Simulation summary

surface reaction N2O_ads → NO_ads + N_ads on Ru(0001) with 4.9 × 10¹⁴ cm⁻² of preadsorbed C2H5, surface cell area 1.02 nm² | RPBE//rev-vdW-DF2 (remark: the layer has a lower arrangement that the search missed; the layer rearranges into a higher form than its reference, and a lower one may exist; the search may have missed a lower arrangement of the layer; the reactant is unbound in this method, so this means little) | activation energy from the adsorbed reactant: 0.15 eV
decomposition of surface-bound CF into carbon and F adatoms on Ir(100) | optB88-vdW//rev-vdW-DF2 (remark: the same calculation in rev-vdW-DF2 missed its lab check) | activation energy from the adsorbed reactant: 1.28 eV
reaction Al(CH3CH(CH2)CH3)(hfac)* → Al(hfac)* + CH3CH(CH2)CH3* on Al/Cu-terminated θ-CuAl2(101), hfac: hexafluoroacetylacetonate | optB88-vdW//rev-vdW-DF2 (remark: the same calculation in rev-vdW-DF2 missed its lab check) | activation energy from the adsorbed reactant: 0.93 eV
C2H5* → CH3* + CH2* on Co/Si-terminated CoSi2(110) | r²SCAN+rVV10//rev-vdW-DF2 (remark: the same calculation in rev-vdW-DF2 missed its lab check) | activation energy from the adsorbed reactant: 1.42 eV
CHOH(ads) → HCO(ads) + H(ads) on Al-terminated D023-ZrAl3(110) | r²SCAN+rVV10//rev-vdW-DF2 (remark: the same calculation in rev-vdW-DF2 missed its lab check) | activation energy from the adsorbed reactant: 0.66 eV
surface reaction Rh(CH2CHCH2)3_ads → Rh(CH2CHCH2)2(CH2CHCH)_ads + H_ads on Rh(211) with 7.9 × 10¹⁴ cm⁻² of preadsorbed NH, surface cell area 1.78 nm² | r²SCAN+rVV10//rev-vdW-DF2 (remark: the same calculation in rev-vdW-DF2 missed its lab check on clean surfaces' barriers; an adsorbed state may be short-lived; the layer rearranges into a higher form than its reference, and a lower one may exist; the barrier may be too low, as DFT didn't follow the whole path; the slab's lower magnetic state isn't used) | activation energy from the adsorbed reactant: 1.06 eV
surface reaction N2O_ads → N2_ads + O_ads on Mo(110) with 2.7 × 10¹⁴ cm⁻² of preadsorbed CH2CHCH2, surface cell area 1.12 nm² | RPBE//rev-vdW-DF2 (remark: an adsorbed state may be short-lived; it may split as it lands) | activation energy from the adsorbed reactant: 0.00 eV
surface reaction CH3CO_ads → CH2CO_ads + H_ads on single-crystal Pt(111) | RPBE//rev-vdW-DF2 | activation energy from the adsorbed reactant: 1.02 eV
reaction Al(N(CH3)2)2* → Al(N(CH3)2)* + N(CH3)2* on Al/Cu-terminated η2-CuAl(001) (axes b < c < a) | r²SCAN+rVV10//rev-vdW-DF2 (remark: the same calculation in rev-vdW-DF2 missed its lab check; the barrier may be too low, as DFT didn't follow the whole path) | activation energy from the adsorbed reactant: 1.43 eV
SiH3Cl* → SiH3* + Cl* on Ni/Si-terminated NiSi(111) with 6.9 Cl per nm² already adsorbed, surface cell area 1.16 nm² | optB88-vdW//rev-vdW-DF2 (remark: the same calculation in rev-vdW-DF2 missed its lab check on clean surfaces' barriers; the surface itself rearranges; the layer rearranges into a higher form than its reference, and a lower one may exist; DFT didn't follow the whole path) | activation energy from the adsorbed reactant: 1.78 eV | apparent activation barrier, referenced to the gas-phase reactant: 1.36 eV
reaction Al(acac)Cl* → AlCl* + acac* on Al-terminated NiAl(100), acac: acetylacetonate | r²SCAN+rVV10//rev-vdW-DF2 (remark: the same calculation in rev-vdW-DF2 missed its lab check; the saddle has no imaginary mode on a rigid slab) | activation energy from the adsorbed reactant: 1.19 eV
surface reaction Al(N(CH3)2)Cl2(ads) → AlCl2(ads) + N(CH3)2(ads) on RuAl(110), Al/Ru-terminated | optB88-vdW//rev-vdW-DF2 (remark: the same calculation in rev-vdW-DF2 missed its lab check) | activation energy from the adsorbed reactant: 0.59 eV | apparent activation barrier, referenced to the gas-phase reactant: -2.01 eV